First-principles data

| Compound | System | Functional | Remark | Result |
|---|---|---|---|---|
| wurtzite GaN | Co-on-Ga substitution, charge +1, spin 5/2, about C3v symmetry, nucleus: Ga with 4 N at 1.94 to 1.99 Å, 3.2 Å from the atom with the most spin, mean of 3 alike | DD-PBE0 on HSE06 geometries | - | quadrupole coupling eQVzz/h of ⁶⁹Ga 16.8 MHz; net spin on the atom (in its Voronoi cell) 0.011 electrons |
| V_O+OH defect near the interface of a Si4O5N2 layer on Si(001) | 0.3 Å from interface 1 on the amorphous Si4O5N2 side | HSE06 | one site in one model; a lower structure may be missing; its depth differs with its charge; not checked against measurements | binding energy (positive if bound) relative to a free OH radical (charge 0 before and after) 3.39 eV; binding energy (positive if bound) relative to a free OH radical (Fermi level at mid-gap of Si) 3.39 eV; binding energy (positive if bound) relative to a free OH radical (Fermi level at the CBM of Si) 3.59 eV |